Computed values

| Formula | Symmetry | Method | Hyperbolic window width [eV] | Mean ε2 over 800–2500 nm (interband only, no Drude term) |
|---|---|---|---|---|
| MgIn₅Sn₄ | P4/mmm | r²SCAN | 0.00 | 75 |
| Sr₂RhPd₃Sb₄ | P-4m2 | r²SCAN | 0.00 | 32 |
| CaRhAuGa₂ | P4/nmm | r²SCAN | 0.00 | 41 |
| Ni2TeSe | Cm | r²SCAN | 0.00 | 42 |
| ScRh6Sn4 | P-6m2 | r²SCAN | 0.00 | 39 |
| Ru₂PtGa₄ | I4/mmm | r²SCAN | 0.00 | 33 |
| Mg₂Pd₅SnSi₂ | P4/mbm | r²SCAN | 0.00 | 45 |
| CaY2GaO | P4/mmm | r²SCAN | 0.08 | 12 |
| BaYMg₂ | P4/mmm | r²SCAN | 0.00 | 29 |
| La₃PtCu₃ | Imm2 | r²SCAN | 0.00 | 44 |
| ScAu₂Zn₄ | P4₂/mnm | r²SCAN | 0.00 | 45 |
| Ca₂Pt₄Al₃Ge | P-4m2 | r²SCAN | 0.00 | 42 |
| Sr₂Rh₄Sb₃ | Cmce | r²SCAN | 0.00 | 36 |
| La₃Ni₂Zn₉ | Immm | r²SCAN | 0.00 | 51 |
| Sc₂Ni₂Zn₃ | C2/m | r²SCAN | 0.00 | 42 |
| Sc4Pd3Au | R-3m | r²SCAN | 0.00 | 10 |